formula	system	theory	remark	d_min(Ru_molecule–H_surface) [Å]	vertical distance of the precursor's Ru above the undisturbed layer's highest heavy atom [Å]	Bader net charge of the adsorbate [e]
amorphous SiO2 surface bearing 4.1 OH groups per nm²	bis(ethylcyclopentadienyl)ruthenium adsorbed on a full inhibitor layer of (dimethylamino)dimethyl(3,3,3-trifluoropropyl)silane (bound by SiMe2(C2H4CF3)(NMe2) + H* → SiC5H10F3* + C2H7N; 2.1 per nm²), less one molecule per cell,, 1.45 nm² cell	r2SCAN+rVV10	one patch of a glass that a learned potential made; the slab has a lower form	2.60	-2.1	0.07